Calculated properties

Within DFT-r2SCAN, IrSn2 (space group No. 225) is found to have a Re εr at 633 nm wavelength of -2.5 and an imaginary part of the dielectric function at 633 nm of 11.